First-principles data

ordered Mg₀.₅Zn₀.₅O (space group R3m)
functional: SevenNet-l3i5 (machine-learned potential)
V/N: 12.3 Å³/atom